Computed values

[r2SCAN with HSE06 band edges] InAlN2 [I-42d], Mg-on-In substitution (remark: further charges may be stable): no. of unpaired e⁻ (charge 0) = 1, no. of unpaired e⁻ (charge -1) = 0.00
[r2SCAN with HSE06 band edges] Bi2S6O21 [P-1], N-on-O substitution, lattice site 2i, frac. coords [0.26, 0.72, 0.44]: no. of unpaired e⁻ (charge +1) = 0.00, no. of unpaired e⁻ (charge 0) = 1, no. of unpaired e⁻ (charge -1) = 0.00
[r2SCAN+rVV10 with HSE06 band edges] Bi2Se2S [Pnma], Ni-on-Bi substitution, Wyck. 4c, x/a = 0.01, y/b = 0.25, z/c = 0.17 (remark: further charges may be stable): no. of unpaired e⁻ (charge +3) = 2, no. of unpaired e⁻ (charge -1) = 0.00, no. of unpaired e⁻ (charge -2) = 1
[r2SCAN with HSE06 band edges] double perovskite Ba2ScTaO6 [Fm-3m], Ti on Ta's site: no. of unpaired e⁻ (charge +1) = 0.00, no. of unpaired e⁻ (charge 0) = 1, no. of unpaired e⁻ (charge -1) = 0.00, no. of unpaired e⁻ (charge -2) = 1